[r²SCAN] In3AuSc6 in P21/m: mean Sc Bader volume = 13.8 Å³, mean Au Bader volume = 36.4 Å³, mean In Bader volume = 34.6 Å³
[r²SCAN] Zr2BS in R-3m: heat of formation = -1.4 eV per atom
[r²SCAN] Al8Mn4Ho in I4/mmm (remark: With all its spins parallel, the crystal lies 25 meV per spin above this order in r2SCAN, which is far less than in the model. So its spins don't follow the model, and none of these values can be relied on): ⟨μ_spin(Mn)⟩ including induced moments = 2.51 μ_B
[r²SCAN] Ni2As3 in R-3c: electric field gradient (EFG) V_zz at nickel nuclei = -0.66 ×10²¹ V/m², η of the EFG at Ni = 0.00, magnitude of the Ni quadrupole coupling constant = 2.59 MHz, highest NQR transition frequency for Ni = 1.30 MHz, electric field gradient (EFG) V_zz at arsenic nuclei = 12.3 ×10²¹ V/m², η of the EFG at As = 0.48